Relaxed structures from a DFT study of HBr adsorbed on fluorinated wurtzite ZnO(0001), with 5.6 bridging F per nm²

They can include metastable forms and reference structures, such as a clean host or a free molecule. Learned potentials proposed many of the starting structures, and made any amorphous part.

A slab (BrF6H7O48Zn48), relaxed in r2SCAN+rVV10 with the first 54 atoms held:
110
Lattice="11.174 0 0 -5.587 9.677 0 0 0 28" pbc="T T F"
H 0.863 1.576 5
H 6.45 1.576 5
H 0.863 4.802 5
H 6.45 4.801 5
H 0.863 8.027 5
H 6.45 8.027 5
O 0.86 1.577 5.964
O 6.447 1.577 5.964
O 3.672 3.197 5.997
O 9.259 3.197 5.997
O 0.86 4.803 5.964
O 6.447 4.803 5.964
O -1.915 6.423 5.997
O 3.672 6.423 5.997
O 0.86 8.028 5.964
O 6.447 8.029 5.964
O -1.915 9.648 5.997
O 3.672 9.649 5.997
Zn 4.475 1.585 6.592
Zn 10.062 1.585 6.592
Zn 1.898 3.19 6.626
Zn 7.486 3.19 6.626
Zn -1.112 4.81 6.592
Zn 4.475 4.81 6.592
Zn -3.688 6.416 6.626
Zn 1.899 6.416 6.626
Zn -1.112 8.036 6.592
Zn 4.475 8.036 6.592
Zn -3.688 9.642 6.626
Zn 1.898 9.642 6.626
O 4.606 1.587 8.586
O 10.193 1.587 8.586
O 1.752 3.179 8.559
O 7.339 3.179 8.559
O -0.981 4.812 8.586
O 4.606 4.812 8.586
O 1.752 6.405 8.559
O 7.339 6.405 8.559
O -0.981 8.038 8.586
O 4.606 8.038 8.586
O -3.836 9.63 8.559
O 1.752 9.63 8.559
Zn 3.638 3.2 9.166
Zn 9.225 3.2 9.166
Zn -1.949 6.425 9.166
Zn 3.638 6.425 9.166
Zn -1.949 9.651 9.166
Zn 3.638 9.651 9.166
Zn 0.864 1.565 9.272
Zn 6.451 1.565 9.272
Zn 0.864 4.791 9.272
Zn 6.451 4.79 9.272
Zn 0.864 8.016 9.272
Zn 6.451 8.016 9.272
O 3.598 3.215 11.112
O 9.207 3.188 11.149
O -1.944 6.376 11.136
O 3.617 6.433 11.118
O -2.009 9.664 11.148
O 0.884 1.556 11.238
O 6.42 1.607 11.223
O 0.899 4.83 11.214
O 6.481 4.782 11.21
O 0.849 8.05 11.2
O 3.585 9.62 11.152
O 6.467 8 11.257
Zn 10.144 1.561 11.696
Zn 4.566 4.814 11.711
Zn -1.048 8.035 11.691
Zn 4.519 1.618 11.767
Zn -0.979 4.777 11.779
Zn 4.552 8.009 11.776
Zn 1.799 3.212 11.896
Zn 7.381 3.183 11.937
Zn 7.415 6.364 11.891
Zn 1.804 6.459 11.897
Zn -3.809 9.617 11.945
Zn 1.729 9.664 11.881
O 4.608 4.85 13.615
O -1.13 8.045 13.619
O 10.148 1.483 13.654
O 4.389 1.678 13.701
O -0.878 4.699 13.739
O 4.548 8.03 13.748
O 1.83 6.633 13.829
O 7.257 0.053 13.861
O 1.756 3.203 13.852
O 7.443 3.16 13.92
O 7.522 6.295 13.877
O -3.866 9.567 14.029
Zn 3.545 9.597 14.163
Zn 0.798 1.612 14.346
Zn 9.329 3.135 14.331
Zn -1.751 6.342 14.3
Zn -1.903 9.67 14.322
Zn 6.384 7.819 14.382
Zn 6.2 1.636 14.538
Zn 3.655 3.365 14.486
Zn 6.342 4.758 14.526
Zn 3.702 6.354 14.495
Zn 0.652 8.102 14.503
Zn 0.974 4.971 14.565
F 5.542 6.444 15.649
F -0.196 6.471 15.628
F -0.323 9.654 15.634
F 5.433 3.21 15.662
F 2.75 4.887 15.664
F 9.314 0.036 16.296
H 9.765 0.868 16.514
Br -0.413 2.669 16.468

A slab (BrF6H7O48Zn48), relaxed in r2SCAN+rVV10 with the first 54 atoms held:
110
Lattice="11.174 0 0 -5.587 9.677 0 0 0 28" pbc="T T F"
H 0.863 1.576 5
H 6.45 1.576 5
H 0.863 4.802 5
H 6.45 4.801 5
H 0.863 8.027 5
H 6.45 8.027 5
O 0.86 1.577 5.964
O 6.447 1.577 5.964
O 3.672 3.197 5.997
O 9.259 3.197 5.997
O 0.86 4.803 5.964
O 6.447 4.803 5.964
O -1.915 6.423 5.997
O 3.672 6.423 5.997
O 0.86 8.028 5.964
O 6.447 8.029 5.964
O -1.915 9.648 5.997
O 3.672 9.649 5.997
Zn 4.475 1.585 6.592
Zn 10.062 1.585 6.592
Zn 1.898 3.19 6.626
Zn 7.486 3.19 6.626
Zn -1.112 4.81 6.592
Zn 4.475 4.81 6.592
Zn -3.688 6.416 6.626
Zn 1.899 6.416 6.626
Zn -1.112 8.036 6.592
Zn 4.475 8.036 6.592
Zn -3.688 9.642 6.626
Zn 1.898 9.642 6.626
O 4.606 1.587 8.586
O 10.193 1.587 8.586
O 1.752 3.179 8.559
O 7.339 3.179 8.559
O -0.981 4.812 8.586
O 4.606 4.812 8.586
O 1.752 6.405 8.559
O 7.339 6.405 8.559
O -0.981 8.038 8.586
O 4.606 8.038 8.586
O -3.836 9.63 8.559
O 1.752 9.63 8.559
Zn 3.638 3.2 9.166
Zn 9.225 3.2 9.166
Zn -1.949 6.425 9.166
Zn 3.638 6.425 9.166
Zn -1.949 9.651 9.166
Zn 3.638 9.651 9.166
Zn 0.864 1.565 9.272
Zn 6.451 1.565 9.272
Zn 0.864 4.791 9.272
Zn 6.451 4.79 9.272
Zn 0.864 8.016 9.272
Zn 6.451 8.016 9.272
O 3.602 3.232 11.149
O 9.188 3.17 11.123
O -2.005 6.426 11.135
O 3.588 6.433 11.132
O 3.6 9.62 11.128
O -1.976 9.659 11.128
O 0.883 1.585 11.229
O 6.473 1.552 11.22
O 0.863 4.768 11.21
O 0.867 8.041 11.209
O 6.48 8.026 11.238
O 6.453 4.793 11.255
Zn 10.144 1.55 11.713
Zn 4.564 1.604 11.687
Zn -1.041 4.801 11.68
Zn -1.027 8.037 11.716
Zn 4.565 8.029 11.741
Zn 4.54 4.847 11.762
Zn 7.382 3.157 11.897
Zn 1.746 6.407 11.868
Zn 7.37 6.41 11.949
Zn -3.784 9.657 11.91
Zn 1.789 3.189 11.961
Zn 1.801 9.621 11.958
O 10.107 1.501 13.64
O 4.553 1.659 13.621
O -1.118 4.787 13.604
O -1.057 8.042 13.649
O 4.519 4.958 13.736
O 4.613 7.983 13.68
O 1.663 6.37 13.81
O 1.87 0.016 13.902
O 7.411 3.119 13.899
O 1.821 9.61 13.933
O 1.823 3.199 13.964
O 7.356 6.383 13.988
Zn 3.77 0.017 14.29
Zn 9.32 3.139 14.276
Zn 3.735 3.263 14.331
Zn -1.873 6.42 14.313
Zn 3.519 6.508 14.346
Zn 6.35 4.704 14.394
Zn 6.402 8.126 14.445
Zn 6.315 1.53 14.504
Zn 0.705 1.598 14.538
Zn 0.647 4.796 14.517
Zn 3.726 9.567 14.453
Zn 0.719 8.005 14.603
F 5.32 0.036 15.634
F -0.287 3.211 15.615
F 5.364 3.308 15.62
F -0.319 6.391 15.641
F 11.029 0.061 15.652
F 5.997 7.123 16.36
Br 2.978 7.623 16.514
H 5.115 7.415 16.612
